Simulation summary

HfB₂ (P6/mmm), Ag in an interstitial position / optB86b-vdW on r2SCAN geometries (remark: not checked against measurements; may not be converged with the cell's size; it pushes an atom of B off its site) / solution energy (against bulk Ag): 10.46 eV
interstitial Ni in amorphous SrTiO₃, total charge +2, EF halfway between the band edges, sample mean over cells with the metal at each cell's lowest-energy site / r2SCAN+rVV10 on r2SCAN geometries (remark: not checked against measurements; a learned potential made the glass) / solution energy (against bulk Ni): 0.06 eV / solution energy (against a free Ni atom): -4.79 eV
an extra Mo atom in amorphous SiO2 of low density, charge 0, mean over cells' lowest sites / PBEsol on r2SCAN geometries (remark: not checked against measurements; the glass is a bond-switching model) / solution energy (against bulk Mo): 5.61 eV / solution energy (against a free Mo atom): -1.50 eV
Ni₂Al₃ (P3̄m1), Si atom occupying an Al lattice site, most favorable crystallographically distinct site, rich conditions limited only by the pure elements or spontaneous vacancies, no other intermetallics or compounds included / RPBE on r2SCAN geometries (remark: not checked against measurements) / solution energy (Ni-rich, Si from bulk Si): -0.88 eV / solution energy (Al-rich, Si from bulk Si): 0.12 eV
Au (Fm3̄m), substitutional Mo atom / DFT-r2SCAN (remark: not checked against measurements) / solution energy (against bulk Mo): 1.30 eV
ZrC (Fm-3m), Zn on C's site, rich limits set by the pure elements or spontaneous vacancies, ignoring other compounds / DFT-r2SCAN (remark: not checked against measurements) / solution energy (Zr-rich, Zn from bulk Zn): 2.15 eV / solution energy (C-rich, Zn from bulk Zn): 3.29 eV
interstitial Pb solute atom in hydrogen-containing amorphous silicon nitride (SiN:H, 20% H), total charge +1, EF halfway between the band edges, sample mean over cells with the metal at each cell's lowest-energy site / DD-PBE0 on r2SCAN geometries (remark: not checked against measurements; the glass is a bond-switching model; the guest binds to a flaw of the glass in some cells) / solution energy (against a free Pb atom): -0.59 eV
MoN (Pnma), P trapped at a vacancy of N, P next to 6 Mo and 6 N, including the vacancy's formation, P taken from PH3 with release of H2, removed N referred to the pure element / RPBE on rescaled r2SCAN geometries (remark: not checked against measurements; the defect's cell may have distorted, which slightly raises its energy) / solution energy (without zero-point energy): 1.90 eV / solution energy (with zero-point energy from r2SCAN): 1.76 eV
Ru₂Al₃ (I4/mmm), S in an interstitial position, energetically preferred site, S with 2 Al and 4 Ru neighbors, H₂S as the S source, H₂ released / RPBE on rescaled r2SCAN geometries (remark: not checked against measurements) / solution energy (without zero-point energy): 2.51 eV / solution energy (with zero-point energy from r2SCAN): 2.46 eV
Al₃Sc (Pm3̄m), Y atom occupying a Sc lattice site, rich limits from the elemental reference phases or the onset of spontaneous vacancy formation, neglecting secondary compound phases / PBEsol on r2SCAN geometries (remark: not checked against measurements) / solution energy (Al-rich, Y from bulk Y): -1.66 eV / solution energy (Sc-rich, Y from bulk Y): 0.23 eV
TiSi₂ (Fddd), Sb atom occupying a Si lattice site / DFT-r2SCAN (remark: not checked against measurements) / solution energy (against bulk Sb and bulk Si): 1.11 eV
TiSi (Pnma), Ru atom occupying a Si lattice site / RPBE on r2SCAN geometries (remark: not checked against measurements) / solution energy (against bulk Ru and bulk Si): 1.45 eV